Simulation summary

With DFT-LDA, we obtain for rhombohedral C3I3N3 (R-3c) (at 3 GPa) a volume of 17.3 Å³ per atom.
With r²SCAN+rVV10, we obtain for Mg5BeNiS8 (Immm) a volume of 17.3 Å³ per atom.
With HISS, we obtain for tetragonal LuNiSi (I41md) (keeping the CeNiSi lattice) a theoretical band gap of 0.00 eV.
Calculations on monoclinic BaCuMnTe3 (P21/m) with SevenNet-0 (machine-learned potential) (remark: without LO-TO splitting) yield a highest zone-center phonon of 156 cm⁻¹.